Compound & Symmetry & System & Functional & ⟨dNN⟩ [Å] & Smallest first-neighbour distance of aluminum [Å] & Maximum first-shell Al–neighbour separation r_max [Å] \\
\hline
tetragonal Al4Cu3Ni & P4/mmm, no. 123 & +1.5% biaxial strain in the (110) plane, other dimensions held & DFT-PBEsol & 2.535 & 2.495 & 3.027 \\